Computed values

crystal	symmetry	method	remark	DOS near EF (about ±0.2 eV) [states/eV per atom]
monoclinic VP2	C2/m	DFT (PBEsol)	doubtful	0.169
hexagonal Hf6BSn2	P-62m	WC	-	0.477